Relaxed structures from a DFT study of these cases:
- an O dangling bond (backed by one Al and one H) with F in place of the O near the interface of amorphous Al2O3 on monolayer WSe2
- an O dangling bond (backed by one Al and one H) near the interface of amorphous Al2O3 on monolayer WSe2

They can include metastable forms and reference structures, such as a clean host or a free molecule. Learned potentials proposed many of the starting structures, and made any amorphous part.

A periodic cell (Al64H7O100Se32W16, charge -1), relaxed in HSE06+D3(BJ):
219
Lattice="13.1978 0 0 0 11.4296 0 0 0 19.3007" pbc="T T T"
Se 3.619 1.323 1.442
Se 3.618 7.015 1.433
Se 1.96 9.887 1.436
Se 5.276 9.887 1.432
Se 0.302 1.328 1.452
Se 6.928 1.322 1.458
Se 10.214 1.314 1.48
Se 1.958 4.167 1.459
Se 5.274 4.17 1.456
Se 8.57 4.177 1.48
Se 11.861 4.171 1.486
Se 0.299 7.025 1.461
Se 6.923 7.018 1.453
Se 10.209 7.034 1.482
Se 8.573 9.89 1.46
Se 11.85 9.889 1.456
W 1.968 0.373 3.086
W 5.267 0.362 3.095
W 8.564 0.361 3.124
W 11.867 0.358 3.119
W 0.316 3.223 3.126
W 3.618 3.221 3.108
W 6.916 3.22 3.12
W 10.216 3.217 3.134
W 1.97 6.078 3.098
W 5.264 6.076 3.106
W 8.561 6.078 3.132
W 11.857 6.074 3.132
W 0.309 8.938 3.098
W 3.625 8.927 3.076
W 6.912 8.931 3.098
W 10.214 8.938 3.129
Se 3.613 7.036 4.747
Se 1.981 9.889 4.712
Se 5.259 9.884 4.743
Se 0.328 1.312 4.757
Se 3.616 1.31 4.751
Se 6.903 1.312 4.769
Se 10.22 1.303 4.784
Se 1.973 4.178 4.768
Se 5.262 4.173 4.769
Se 8.556 4.166 4.785
Se 11.866 4.17 4.792
Se 0.326 7.037 4.754
Se 6.902 7.036 4.767
Se 10.209 7.035 4.788
Se 8.546 9.882 4.762
Se 11.872 9.887 4.77
H 1.856 10.643 7.043
H 1.496 7.413 7.079
H 9.615 6.066 7.487
O 12.403 0.436 7.724
H 7.488 8.307 7.814
O 7.027 9.159 7.846
O 9.79 10.125 7.828
O 1.473 2.082 7.935
O 1.566 10.31 7.894
O 9.529 5.258 7.989
O 1.414 7.401 8.037
Al 10.703 0.249 8.162
O 6.963 5.996 8.226
O 4.31 7.348 8.185
O 6.685 0.256 8.308
O 9.182 0.997 8.285
O 4.377 1.786 8.417
O 11.743 3.106 8.392
O 7.156 3.245 8.389
O 12.08 5.879 8.418
O 12.222 8.824 8.405
Al 8.105 10.714 8.426
Al 13.048 2.03 8.477
O 4.489 4.6 8.564
Al 5.394 8.774 8.581
Al 13.087 10.418 8.642
O 4.3 10.141 8.665
Al 5.455 3.155 8.753
Al 12.954 7.24 8.791
Al 10.987 4.595 8.907
Al 8.021 4.818 8.902
Al 5.137 0.261 9.013
Al 5.458 6.158 8.987
Al 2.694 1.855 9.082
Al 2.819 7.158 9.11
Al 10.651 9.29 9.119
Al 8.353 2.201 9.181
Al 2.536 10.114 9.438
O 9.398 3.563 9.631
O 11.433 10.882 9.706
O 2.405 5.677 9.928
O 5.99 7.866 9.924
O 2.792 0.33 10.036
O 9.835 8.061 9.957
O 0.802 9.964 10.092
O 0.028 1.587 10.25
Al 3.712 4.438 10.236
O 8.444 10.331 10.162
O 2.952 8.504 10.28
O 2.54 3.029 10.423
O 0.231 7.277 10.524
O 5.305 3.248 10.556
O 7.793 1.561 10.681
O 7.668 4.873 10.735
O 10.704 5.364 10.733
O 4.996 5.75 10.727
O 5.184 0.468 10.751
Al 12.037 0.591 11.196
Al 1.11 5.824 11.187
Al 8.612 8.834 11.21
O 0.141 4.313 11.32
Al 9.286 4.296 11.354
Al 10.758 7.115 11.356
Al 0.069 9.059 11.433
Al 8.633 0.139 11.504
Al 1.005 2.644 11.499
Al 6.195 1.656 11.61
Al 5.829 7.506 11.607
Al 3.604 0.44 11.685
O 10.328 0.788 11.713
Al 6.102 4.572 11.687
O 11.547 8.715 11.749
O 9.166 7.344 12.076
Al 3.072 8.479 12.087
O 6.985 8.796 12.094
O 10.529 3.33 12.235
Al 11.8 4.587 12.231
O 12.697 10.696 12.292
O 3.689 10.195 12.427
O 2.121 6.078 12.543
O 9.178 9.98 12.537
O 7.139 0.272 12.609
O 1.96 0.847 12.558
O 6.638 3.088 12.644
O 1.385 8.732 12.609
O 12.663 1.716 12.671
O 6.523 6.214 12.723
O 11.765 6.341 12.701
O 4.477 7.647 12.739
O 4.394 1.707 12.805
O 1.917 3.302 13.036
O 4.625 4.636 13.135
Al 10.935 9.907 13.113
O 8.873 5.006 13.169
Al 8.165 6.623 13.236
Al 10.69 1.775 13.287
Al 0.421 0.366 13.492
Al 7.407 9.563 13.678
O 8.852 2.074 13.829
Al 2.766 4.979 13.77
Al 2.883 1.834 13.878
O 12.314 4.157 13.887
Al 5.374 3.097 13.981
Al 5.122 6.314 13.98
O 10.933 11.402 14.134
Al 7.573 0.931 14.164
Al 8.392 3.724 14.244
Al 4.042 10.262 14.155
Al 0.595 3.392 14.289
Al 11.883 6.962 14.32
Al 1.263 8.861 14.348
O 7.92 7.922 14.419
O 11.071 8.592 14.408
O 5.672 9.845 14.659
O 0.554 10.433 14.744
O 1.036 1.725 14.827
O 6.785 4.157 14.835
O 8.011 10.8 14.835
O 3.42 0.342 14.875
O 3.627 6.104 14.895
O 2.967 9.004 14.858
O 6.196 1.686 14.971
O 11.148 2.206 15.03
O 3.738 3.078 14.987
O 1.469 4.705 15.018
O 0.281 7.529 14.971
Al 11.388 3.932 15.419
O 11.168 5.821 15.48
O 5.995 6.579 15.615
Al 10.77 0.59 15.829
O 9.472 4.015 15.796
Al 10.665 8.904 16.138
Al 7.635 7.528 16.162
O 12.931 3.482 16.415
Al 5.871 10.079 16.443
O 9.089 1.142 16.476
Al 6.691 4.79 16.461
O 9.528 7.67 16.55
Al 3.315 0.426 16.644
Al 0.491 1.724 16.566
Al 4.109 6.053 16.603
O 10.033 10.422 16.597
Al 0.305 10.453 16.581
Al 8.339 10.879 16.575
O 12.387 0.481 16.691
Al 6.143 1.74 16.747
Al 1.062 4.801 16.734
Al 9.802 5.919 16.705
Al 3.166 8.849 16.666
Al 3.642 3.446 16.77
Al 0.239 7.705 16.787
O 7.993 5.878 16.932
O 12.256 9.02 16.909
O 7.268 9.132 16.867
O 5.065 4.55 17.023
O 1.457 8.987 16.997
O 4.172 10.305 16.972
O 6.692 0.102 17.112
O 1.61 0.24 17.066
Al 8.973 2.772 17.066
O 4.391 1.786 17.203
O 7.226 3.068 17.232
O 2.759 4.966 17.233
O 1.899 2.701 17.367
O 3.995 7.577 17.366
O 0.239 6.151 17.451
H 11.645 5.67 18.039
O 10.699 5.473 18.131
H 1.961 2.57 18.32
O 10.105 2.934 18.323
H 10.435 3.848 18.427

A periodic cell (Al64H7O100Se32W16, net moment 1 μB), relaxed in HSE06+D3(BJ):
219
Lattice="13.1978 0 0 0 11.4296 0 0 0 19.3007" pbc="T T T"
Se 0.432 0.737 1.576
Se 3.737 0.745 1.58
Se 7.044 0.755 1.597
Se 10.338 0.76 1.597
Se 2.087 3.592 1.603
Se 5.388 3.591 1.6
Se 8.674 3.61 1.619
Se 11.981 3.598 1.59
Se 0.42 6.437 1.58
Se 3.738 6.434 1.558
Se 7.042 6.444 1.585
Se 10.321 6.465 1.616
Se 2.079 9.308 1.569
Se 5.386 9.318 1.564
Se 8.691 9.318 1.58
Se 11.979 9.321 1.573
W 0.432 2.638 3.243
W 2.091 5.508 3.234
W 5.382 5.505 3.243
W 0.425 8.348 3.223
W 3.739 8.338 3.209
W 7.027 8.361 3.224
W 10.343 8.377 3.248
W 2.089 11.22 3.229
W 5.386 11.217 3.237
W 8.685 11.214 3.248
W 11.993 11.216 3.244
W 3.735 2.639 3.254
W 7.033 2.653 3.27
W 10.34 2.666 3.259
W 8.678 5.503 3.271
W 11.974 5.497 3.255
Se 0.451 0.736 4.883
Se 3.735 0.731 4.899
Se 7.032 0.733 4.904
Se 10.342 0.744 4.894
Se 2.082 3.604 4.901
Se 5.376 3.605 4.913
Se 8.684 3.6 4.931
Se 11.992 3.6 4.917
Se 0.435 6.449 4.889
Se 3.731 6.454 4.89
Se 7.022 6.471 4.901
Se 10.337 6.475 4.906
Se 2.094 9.289 4.855
Se 5.369 9.302 4.872
Se 8.673 9.302 4.884
Se 11.997 9.316 4.896
H 1.492 8.194 7.176
H 1.74 11.287 7.221
H 9.587 6.28 7.473
O 12.363 0.642 7.705
H 7.469 8.521 7.774
O 6.997 9.366 7.8
O 9.749 10.299 7.776
O 1.519 10.576 7.832
O 1.446 2.204 7.922
O 9.5 5.458 7.952
O 1.389 7.684 7.987
Al 10.661 0.423 8.096
O 4.269 7.53 8.107
O 9.141 1.168 8.231
O 6.916 6.147 8.153
O 6.649 0.453 8.313
O 7.117 3.412 8.327
O 12.058 6.091 8.328
O 12.199 9.027 8.345
O 4.331 1.961 8.402
O 11.747 3.323 8.363
Al 8.07 10.904 8.394
Al 13.016 2.216 8.482
O 4.44 4.755 8.526
Al 5.351 8.962 8.504
O 4.258 10.33 8.612
Al 13.041 10.625 8.632
Al 5.423 3.32 8.718
Al 12.928 7.446 8.733
Al 7.987 4.983 8.833
Al 10.98 4.807 8.851
Al 5.41 6.33 8.902
Al 5.092 0.439 8.997
Al 2.783 7.362 9.045
Al 2.659 2.043 9.09
Al 8.312 2.372 9.126
Al 10.624 9.471 9.059
Al 2.492 10.312 9.395
O 9.366 3.732 9.551
O 11.398 11.054 9.663
O 2.34 5.878 9.842
O 5.958 8.036 9.831
O 9.832 8.232 9.898
O 2.757 0.511 10.025
O 0.771 10.119 10.051
O 8.427 10.498 10.117
O -0.001 1.753 10.24
Al 3.64 4.644 10.187
O 2.935 8.7 10.218
O 2.512 3.221 10.426
O 5.326 3.398 10.527
O 0.163 7.442 10.479
O 7.78 1.742 10.643
O 4.949 5.928 10.643
O 5.144 0.641 10.736
O 7.641 5.037 10.665
O 10.696 5.533 10.656
Al 1.055 5.992 11.129
Al 8.605 8.984 11.143
Al 12.006 0.751 11.182
O 0.113 4.469 11.276
Al 9.287 4.469 11.251
Al 10.757 7.272 11.302
Al 0.031 9.235 11.404
Al 8.613 0.299 11.461
Al 6.194 1.817 11.55
Al 0.953 2.803 11.541
Al 5.806 7.692 11.509
Al 6.056 4.762 11.584
Al 3.564 0.635 11.673
O 10.291 0.949 11.674
O 11.514 8.874 11.729
O 9.141 7.471 11.987
Al 3.04 8.683 12.011
O 6.966 8.947 12.018
O 10.492 3.496 12.166
Al 11.787 4.727 12.203
O 12.679 10.855 12.263
O 3.644 10.378 12.392
O 1.909 1.048 12.534
O 2.087 6.217 12.476
O 9.139 10.116 12.495
O 7.117 0.448 12.56
O 6.652 3.293 12.624
O 6.492 6.381 12.623
O 4.437 7.815 12.63
O 1.36 8.878 12.555
O 12.604 1.865 12.651
O 11.725 6.482 12.664
O 4.353 1.914 12.787
O 4.586 4.784 13.01
O 1.84 3.483 13.088
O 8.787 5.12 13.103
Al 10.896 10.034 13.092
Al 10.648 1.947 13.243
Al 8.149 6.759 13.157
Al 0.367 0.545 13.507
Al 7.42 9.671 13.606
Al 2.672 5.13 13.729
O 8.792 2.221 13.766
Al 7.994 3.773 13.847
O 12.283 4.288 13.846
Al 5.059 6.475 13.793
Al 2.782 1.994 13.895
Al 5.25 3.229 13.893
O 10.878 0.108 14.077
Al 7.576 1.022 14.143
Al 4.012 10.403 14.115
Al 11.857 7.096 14.29
O 7.96 8.053 14.341
Al 1.231 9.004 14.294
Al 0.54 3.567 14.44
O 11.031 8.718 14.382
O 5.645 9.978 14.589
O 0.535 10.573 14.701
O 3.413 0.489 14.828
O 6.629 4.336 14.821
O 3.637 6.21 14.826
O 2.939 9.134 14.82
O 7.985 10.888 14.784
O 6.197 1.833 14.898
O 1.013 1.875 14.875
O 3.73 3.24 14.941
O 0.262 7.675 14.929
O 11.054 2.342 14.996
O 1.461 4.947 15.052
Al 11.289 4.082 15.352
O 5.923 6.975 15.424
O 11.16 5.971 15.463
Al 10.712 0.692 15.766
O 9.505 4.196 15.96
Al 7.649 7.667 16.079
Al 10.63 8.987 16.124
O 12.898 3.635 16.252
Al 4.483 6.467 16.331
O 9.007 1.24 16.382
Al 5.841 10.173 16.364
Al 6.72 4.74 16.515
O 9.488 7.738 16.527
Al 0.278 10.609 16.529
Al 8.301 10.955 16.529
Al 3.284 0.546 16.593
O 12.301 0.548 16.619
Al 3.101 8.995 16.634
O 9.985 10.513 16.555
Al 6.129 1.794 16.666
Al 3.749 3.572 16.695
Al 0.967 4.874 16.748
Al 9.748 5.958 16.685
Al 0.232 7.841 16.748
Al 0.309 1.863 16.798
O 7.247 9.246 16.809
O 7.857 6.013 16.865
O 12.22 9.118 16.881
O 4.149 10.417 16.922
O 1.602 0.439 17.015
Al 8.985 2.854 17.032
O 4.984 4.856 16.971
O 1.413 9.169 16.972
O 6.651 0.184 17.058
O 4.382 1.914 17.13
O 7.176 3.134 17.218
O 3.849 7.659 17.336
O 2.291 3.986 17.439
O 0.377 6.319 17.47
O 10.625 5.532 18.145
H 11.555 5.78 18.117
O 9.99 2.882 18.41
O 0.362 2.364 18.475
H 10.402 3.759 18.502
H 1.157 2.888 18.604

A periodic cell (Al64H7O100Se32W16, net moment 1 μB), relaxed in HSE06+D3(BJ):
219
Lattice="13.1978 0 0 0 11.4296 0 0 0 19.3007" pbc="T T T"
Se 3.405 1.467 1.446
Se 3.4 7.16 1.432
Se 6.711 7.164 1.447
Se 1.748 10.031 1.439
Se 5.063 10.031 1.434
Se 11.641 10.032 1.449
Se 0.092 1.471 1.456
Se 6.716 1.462 1.457
Se 10.002 1.453 1.476
Se 1.746 4.316 1.46
Se 5.059 4.313 1.452
Se 8.364 4.314 1.465
Se 11.659 4.307 1.489
Se 0.09 7.165 1.452
Se 10.001 7.173 1.467
Se 8.361 10.034 1.458
W 1.755 0.517 3.094
W 5.056 0.506 3.099
W 8.355 0.504 3.128
W 11.654 0.498 3.12
W 0.11 3.366 3.134
W 3.405 3.366 3.113
W 6.707 3.364 3.115
W 10.005 3.358 3.131
W 1.754 6.224 3.105
W 5.052 6.222 3.102
W 8.352 6.217 3.122
W 11.649 6.217 3.126
W 0.094 9.074 3.098
W 3.414 9.069 3.081
W 6.701 9.074 3.1
W 10.004 9.08 3.123
Se 1.763 10.03 4.718
Se 10.009 1.449 4.787
Se 0.114 1.455 4.766
Se 3.405 1.456 4.76
Se 6.693 1.458 4.773
Se 1.764 4.325 4.781
Se 5.054 4.321 4.768
Se 8.346 4.311 4.782
Se 11.654 4.314 4.795
Se 0.105 7.176 4.764
Se 3.404 7.178 4.753
Se 6.694 7.175 4.765
Se 9.998 7.175 4.782
Se 5.049 10.027 4.751
Se 8.341 10.024 4.766
Se 11.659 10.024 4.771
H 1.991 10.638 7.211
H 9.701 6.039 7.501
H 1.538 8.254 7.534
O 12.496 0.343 7.74
O 9.872 10.054 7.83
O 1.55 1.951 7.919
H 7.564 8.198 7.862
O 7.109 9.055 7.871
O 9.61 5.209 7.964
O 1.478 7.397 7.985
O 1.678 10.117 7.955
Al 10.788 0.172 8.183
O 7.025 5.933 8.196
O 4.397 7.264 8.169
O 6.743 0.149 8.277
O 9.268 0.931 8.267
O 7.25 3.176 8.349
O 4.454 1.688 8.391
O 11.825 3.032 8.377
O 12.175 5.795 8.4
O 12.313 8.766 8.416
Al 8.179 10.637 8.425
Al 13.127 1.951 8.486
O 4.572 4.496 8.507
Al 5.481 8.674 8.615
Al 5.548 3.056 8.72
Al 13.178 10.355 8.708
Al 13.03 7.169 8.78
O 4.381 10.023 8.773
Al 11.063 4.527 8.895
Al 8.094 4.765 8.874
Al 5.212 0.17 9.029
Al 5.527 6.066 8.988
Al 2.88 7.042 9.037
Al 2.775 1.75 9.072
Al 10.734 9.22 9.124
Al 8.458 2.154 9.158
O 9.483 3.525 9.611
Al 2.641 9.977 9.61
O 11.511 10.812 9.726
O 2.406 5.544 9.805
O 6.064 7.747 9.95
O 2.865 0.251 10.041
O 9.905 8.001 9.956
Al 3.763 4.334 10.154
O 0.881 9.876 10.156
O 8.522 10.284 10.16
O 0.097 1.505 10.252
O 2.978 8.278 10.325
O 2.613 2.939 10.403
O 5.407 3.17 10.518
O 0.253 7.176 10.53
O 5.269 0.46 10.744
O 7.885 1.522 10.651
O 7.725 4.825 10.701
O 10.775 5.318 10.73
O 4.971 5.639 10.691
Al 1.138 5.704 11.08
Al 12.094 0.543 11.215
Al 8.691 8.802 11.22
O 0.205 4.223 11.326
Al 9.34 4.259 11.342
Al 10.825 7.067 11.363
Al 8.7 0.099 11.501
Al 1.103 2.522 11.527
Al 0.115 9.002 11.484
Al 6.291 1.65 11.566
Al 5.882 7.565 11.65
Al 3.696 0.414 11.691
O 10.388 0.745 11.717
Al 6.147 4.541 11.65
O 11.594 8.673 11.76
O 9.228 7.313 12.08
Al 2.918 7.813 12.1
O 7.048 8.813 12.093
O 10.571 3.289 12.229
Al 11.851 4.537 12.222
O 12.757 10.648 12.318
O 2.268 6.099 12.396
O 3.732 10.231 12.392
O 1.972 0.914 12.51
O 9.243 9.952 12.544
O 7.208 0.262 12.59
O 6.709 3.073 12.627
O 1.412 8.611 12.645
O 12.692 1.671 12.676
O 6.575 6.199 12.679
O 11.826 6.294 12.712
O 4.437 1.73 12.804
O 4.526 7.592 12.773
O 1.986 3.333 13.035
O 4.684 4.604 13.12
Al 10.989 9.882 13.127
O 8.92 4.974 13.153
Al 8.215 6.589 13.225
Al 10.745 1.743 13.295
Al 0.469 0.352 13.499
Al 7.446 9.545 13.693
O 8.908 2.05 13.847
Al 2.86 4.914 13.753
Al 2.937 1.812 13.876
Al 5.417 3.054 13.947
O 12.357 4.108 13.873
Al 5.206 6.259 13.978
Al 7.62 0.912 14.147
Al 4.077 10.193 14.072
Al 8.426 3.7 14.229
O 10.986 11.378 14.15
Al 0.657 3.404 14.301
Al 11.944 6.939 14.325
O 7.951 7.887 14.408
O 11.129 8.566 14.415
Al 1.322 8.86 14.369
O 5.719 9.815 14.634
O 3.468 0.301 14.84
O 1.106 1.726 14.814
O 6.821 4.147 14.822
O 0.614 10.43 14.752
O 8.059 10.789 14.838
O 3.683 6.074 14.859
O 3.017 8.97 14.877
O 6.244 1.669 14.954
O 11.2 2.184 15.046
O 3.766 3.079 14.979
O 1.49 4.787 14.954
O 0.333 7.524 14.993
Al 11.437 3.911 15.401
O 11.235 5.793 15.487
O 6.035 6.547 15.62
Al 10.828 0.572 15.844
O 9.523 4.006 15.792
Al 10.715 8.887 16.139
Al 7.683 7.508 16.158
O 13.029 3.483 16.373
Al 5.923 10.066 16.41
O 9.161 1.129 16.517
Al 6.728 4.772 16.454
O 9.573 7.65 16.531
Al 3.379 0.388 16.603
Al 0.573 1.712 16.559
Al 4.152 6.029 16.578
Al 0.362 10.447 16.591
O 10.082 10.403 16.605
Al 8.392 10.871 16.577
O 12.453 0.482 16.704
Al 6.191 1.721 16.728
Al 1.098 4.85 16.684
Al 9.846 5.898 16.692
Al 3.22 8.831 16.672
Al 3.68 3.416 16.77
Al 0.286 7.713 16.803
O 8.036 5.858 16.931
O 12.303 9.023 16.922
O 7.311 9.112 16.858
O 5.101 4.528 17.029
O 1.509 8.985 17.021
O 4.235 10.279 16.976
O 6.742 0.087 17.102
O 1.677 0.22 17.058
Al 9.016 2.769 17.064
O 4.443 1.756 17.182
O 7.266 3.052 17.218
O 2.787 4.94 17.185
O 1.975 2.647 17.397
O 4.017 7.535 17.372
O 0.281 6.16 17.471
H 11.683 5.695 18.04
O 10.735 5.516 18.148
H 2.108 2.34 18.299
O 10.095 2.999 18.363
H 10.428 3.917 18.431

A periodic cell (Al64H8O100Se32W16), relaxed in r2SCAN+rVV10:
220
Lattice="13.1978 0 0 0 11.4296 0 0 0 19.3007" pbc="T T T"
Se 3.946 6.65 1.537
Se 2.288 9.531 1.547
Se 5.597 9.534 1.531
Se 0.658 0.947 1.605
Se 3.943 0.962 1.558
Se 7.257 0.97 1.563
Se 10.553 0.97 1.602
Se 2.286 3.806 1.572
Se 5.598 3.806 1.57
Se 8.894 3.829 1.607
Se 12.178 3.848 1.642
Se 0.629 6.67 1.585
Se 7.258 6.659 1.556
Se 10.543 6.695 1.615
Se 8.906 9.538 1.561
Se 12.188 9.544 1.577
W 2.313 0 3.235
W 5.598 0.007 3.216
W 8.89 0.007 3.241
W 3.942 2.862 3.238
W 2.306 5.713 3.226
W 5.597 5.719 3.224
W 0.646 8.588 3.23
W 3.951 8.563 3.191
W 7.238 8.575 3.205
W 12.204 0.006 3.262
W 0.655 2.865 3.267
W 7.244 2.864 3.251
W 10.535 2.87 3.278
W 8.891 5.731 3.264
W 12.185 5.74 3.283
W 10.545 8.595 3.257
Se 10.536 0.948 4.925
Se 0.67 0.952 4.913
Se 3.959 0.953 4.901
Se 7.234 0.952 4.906
Se 2.307 3.821 4.92
Se 5.588 3.82 4.907
Se 8.877 3.82 4.936
Se 12.197 3.82 4.945
Se 0.668 6.681 4.894
Se 3.952 6.672 4.879
Se 7.227 6.691 4.899
Se 10.533 6.7 4.938
Se 2.325 9.508 4.871
Se 5.581 9.522 4.863
Se 8.861 9.523 4.884
Se 12.206 9.535 4.921
H 1.369 7.441 7.008
H 1.846 10.907 7.129
H 9.563 6.208 7.42
O 12.373 0.541 7.693
H 7.467 8.43 7.761
O 6.987 9.277 7.811
O 9.726 10.249 7.773
O 1.414 2.205 7.919
O 9.464 5.4 7.93
O 1.536 10.428 7.904
O 1.319 7.53 7.975
Al 10.648 0.383 8.068
O 6.868 6.088 8.127
O 4.239 7.441 8.118
O 9.107 1.105 8.235
O 6.603 0.373 8.298
O 7.088 3.347 8.311
O 12.041 5.951 8.337
O 4.291 1.86 8.401
O 11.65 3.177 8.352
O 12.15 8.939 8.363
Al 8.04 10.839 8.372
Al 12.986 2.133 8.459
O 4.41 4.663 8.503
Al 5.345 8.861 8.517
Al 13.041 10.523 8.612
Al 5.39 3.221 8.683
Al 12.861 7.349 8.725
O 4.235 10.203 8.705
Al 10.918 4.695 8.83
Al 7.946 4.93 8.802
Al 5.371 6.241 8.905
Al 5.054 0.34 9.012
Al 2.731 7.227 9.002
Al 2.615 1.928 9.078
Al 8.281 2.312 9.121
Al 10.582 9.42 9.065
O 9.326 3.685 9.544
Al 2.471 10.165 9.494
O 11.361 11.003 9.664
O 2.285 5.736 9.821
O 5.947 7.935 9.854
O 9.761 8.178 9.889
O 2.706 0.414 10.035
O 0.721 10.038 10.081
O 8.356 10.451 10.115
O 13.157 1.689 10.234
Al 3.608 4.519 10.153
O 2.825 8.478 10.268
O 2.482 3.111 10.429
O 5.291 3.332 10.516
O 0.09 7.36 10.479
O 7.726 1.713 10.648
O 4.863 5.847 10.645
O 5.106 0.592 10.743
O 7.588 4.992 10.651
O 10.644 5.481 10.665
Al 0.986 5.906 11.058
Al 8.519 8.938 11.135
Al 11.937 0.695 11.152
Al 9.221 4.418 11.248
O 0.07 4.406 11.288
Al 10.686 7.23 11.293
Al 13.151 9.192 11.424
Al 8.541 0.253 11.457
Al 0.935 2.709 11.518
Al 5.727 7.682 11.543
Al 6.13 1.788 11.55
Al 6.01 4.721 11.572
Al 3.523 0.533 11.68
O 10.223 0.9 11.665
O 11.432 8.838 11.72
O 9.072 7.435 11.994
O 6.884 8.926 12.042
Al 2.78 8.086 12.051
O 10.426 3.448 12.162
Al 11.713 4.697 12.175
O 12.611 10.813 12.275
O 2.099 6.319 12.392
O 3.549 10.328 12.39
O 1.827 1.056 12.521
O 9.059 10.071 12.502
O 7.051 0.416 12.573
O 6.589 3.275 12.648
O 6.44 6.331 12.632
O 1.237 8.798 12.602
O 12.526 1.827 12.654
O 11.671 6.456 12.669
O 4.383 7.737 12.7
O 4.3 1.873 12.801
O 4.497 4.748 13.033
O 1.808 3.501 13.054
O 8.739 5.084 13.128
Al 10.811 9.995 13.088
Al 10.58 1.904 13.231
Al 8.096 6.723 13.176
Al 0.296 0.507 13.489
Al 7.334 9.643 13.631
Al 2.663 5.105 13.698
O 8.722 2.191 13.79
O 12.207 4.271 13.827
Al 5.044 6.419 13.844
Al 2.743 1.943 13.891
Al 5.186 3.185 13.913
Al 7.935 3.753 13.898
O 10.788 0.073 14.072
Al 3.92 10.314 14.076
Al 7.505 0.988 14.157
Al 11.805 7.07 14.3
Al 1.157 8.999 14.329
Al 0.489 3.574 14.364
O 7.874 8.011 14.367
O 10.967 8.688 14.392
O 5.562 9.931 14.62
O 0.482 10.575 14.735
O 3.319 0.425 14.849
O 0.95 1.886 14.849
O 3.573 6.181 14.836
O 7.915 10.857 14.813
O 6.139 1.811 14.937
O 6.54 4.324 14.858
O 2.856 9.075 14.875
O 10.977 2.318 14.992
O 3.655 3.193 14.954
O 1.393 4.966 14.997
O 0.2 7.657 14.979
Al 11.207 4.06 15.323
O 11.099 5.945 15.481
O 5.846 6.933 15.492
Al 10.636 0.657 15.754
O 9.406 4.18 15.926
Al 7.567 7.635 16.116
Al 10.563 8.954 16.137
O 12.812 3.636 16.23
O 8.949 1.206 16.422
Al 4.38 6.429 16.365
Al 5.757 10.147 16.396
O 9.414 7.708 16.544
Al 3.216 0.513 16.619
O 12.246 0.55 16.563
Al 6.618 4.712 16.567
O 9.924 10.484 16.564
Al 0.194 10.602 16.568
Al 8.23 10.912 16.565
Al 6.08 1.768 16.712
Al 0.294 1.884 16.656
Al 3.622 3.479 16.713
Al 0.891 4.853 16.686
Al 9.661 5.933 16.682
Al 3.02 8.966 16.684
Al 0.18 7.83 16.799
O 7.172 9.216 16.838
O 7.777 5.976 16.904
O 12.147 9.094 16.91
Al 8.964 2.829 17.024
O 4.841 4.792 17.003
O 1.336 9.196 17.039
O 4.066 10.385 16.98
O 6.586 0.152 17.09
O 1.515 0.526 17.078
O 4.327 1.87 17.156
O 7.149 3.114 17.262
O 2.021 3.655 17.321
O 3.711 7.592 17.381
O 0.373 6.283 17.482
O 10.239 2.868 18.222
O 10.507 5.475 18.159
H 11.418 5.791 18.211
H 11.801 2.393 18.345
O 12.805 2.219 18.395
H 10.427 3.829 18.393
H 13.188 2.951 18.897
